Calculated properties

WOCl4 adsorbed on Si-terminated tetragonal WSi2(112) precovered with 4.8 CH3 per nm², 1.24 nm² cell by rev-vdW-DF2 (remark: includes a transfer of charge that depends on the cell, and is probably overstated) -> W-Cl bond length within the adsorbate 2.32 Å, W-O bond length within the adsorbate 1.70 Å